Simulation summary

With rev-vdW-DF2 on r2SCAN+rVV10 geometries, we obtain for the reaction Mg-O + HCl → Mg-Cl + H-O of one molecule with one Mg-O bond in amorphous MgSiO3 (lowest found in a search over such bonds) (remark: the same calculation in r2SCAN+rVV10 missed its lab check on reaction energies; a learned potential made the glass; the search is unsure in glasses with a metal; the attacked bond doesn't fully break) a Δ_rE relative to the infinitely separated molecule and glass, negative if exoergic of -1.65 eV.
Calculations on the reaction CpH* → (Cp)* + H* on Rh(100) with optB88-vdW//rev-vdW-DF2 (remark: not checked against measurements) yield a ΔE_rxn (species adsorbed separately) of -0.69 eV.
Calculations on H loss from Si3H8* to give SiH3SiHSiH3* and H* on the Si-terminated (10-12) facet of NbSi2 already carrying 5.2 I adatoms per nm² (simulation cell of 1.53 nm² in the surface plane) with optB88-vdW//rev-vdW-DF2 (remark: not checked against measurements; an adsorbed state may be short-lived; the surface itself rearranges; the layer rearranges into a higher form than its reference, and a lower one may exist) yield a ΔE_rxn (species adsorbed separately) of -0.42 eV.
Calculations on the reaction Al(CH3)3* → Al(CH3)2* + CH3* on Al-terminated RuAl(100) precovered with 2.5 (EtCp) per nm² (1.61 nm² cell) with r2SCAN+rVV10//rev-vdW-DF2 (remark: this method puts whole depositions too far uphill; the layer rearranges into a higher form than its reference, and a lower one may exist; an adsorbed state may be short-lived; the search may have missed a lower arrangement of the layer) yield a ΔE_rxn (species adsorbed separately) of 0.65 eV.
With RPBE//r2SCAN+rVV10, we obtain for the etch step (*Ge)2(*GeH)Ge• + PF5(g) → (*Ge)2(*GeH)GeF + PF4(g) (the dangling bond taking F from PF5) on Ge(100)-(2×1), with one H on each dimer atom (1.28 nm² cell) (remark: not checked against measurements; other bonds change too) a reaction energy from separated reactants to separated products of 0.46 eV, a reaction energy from separated reactants to adsorbed products of 0.46 eV and an E_des of the gaseous product of 0.00 eV.
With optB88-vdW//rev-vdW-DF2, we obtain for the reaction CH3CH(CH3)CH3* → CH3CH(CH2)CH3* + H* on Al-terminated γ-TiAl(110) precovered with 4.4 Al(CH3) per nm² (1.37 nm² cell) (remark: not checked against measurements) a ΔE_rxn (species adsorbed separately) of 0.85 eV.
Calculations on the reaction Se-Se + HCl → Se-Cl + H-Se of one molecule with one Se-Se bond in GeSe2 in the amorphous state (mean value for 3 representative bonds) with r2SCAN+rVV10 (remark: this method missed its lab check on reaction energies; a learned potential made the glass; many such bonds gave no path; at some sites the attacked bond doesn't fully break) yield a Δ_rE relative to the infinitely separated molecule and glass, negative if exoergic of 0.56 eV.
Calculations on the reaction O-H* + O-SiI3* → (O)2SiI2* + HI (later ligand exchange; following O-H* + SiI4 → O-SiI3* + HI; the grafted Si is bonded to one O of the surface) on amorphous SiO2 with 4.1 OH per nm² (1.45 nm² cell) with RPBE//r2SCAN+rVV10 (remark: not checked against measurements; one patch of a glass that a learned potential made) yield a reaction energy ΔE_r to the isolated products of 0.14 eV, a ΔE_r to the adsorbed product state, prior to desorption of 0.32 eV and a ΔE_des of the gaseous product of -0.18 eV.